DFT results

non-crystalline InGaZnO4, Ga atom (with a share of the trapped electrons; neighbours O at 1.90, 1.95 and 2.03 Å; nearest metal Zn at 2.57 Å; 1.79 Å from the defect) at an O vacancy holding one H (charge -1; as H on metal; the missing O was bonded to 2 Ga and 1 Zn; nearest metals Zn at 1.6 Å, Ga at 1.8 Å, Ga at 1.9 Å, Zn at 3.2 Å and In at 3.3 Å); r2SCAN (remark: not checked against measurements; a learned potential made the glass; it may ionize in a larger cell; metals trap two of the electrons, and in HSE06 such forms are almost never as stable as charge +1; without the cell's charged background, about 0.2 eV higher per unit of positive charge; with the core hole its sign may differ); Ga 1s binding energy shift without final-state effects, relative to the Ga average in the defect-free film: -0.08 eV; Ga 1s BE shift (initial state only, same atom, defective minus pristine): -0.39 eV